Simulation summary

Within PET-OMat-S (machine-learned potential), In<sub>6</sub>N<sub>5</sub>P (space group P3m1) is found to have a bulk modulus of 102 GPa.